DFT results

Crystal & Space group & Functional & Volume [Å³ per atom] \\
\hline
orthorhombic Cr$_{2}$TaNbO$_{8}$ & C222 & DFT (PBE) & 12.2 \\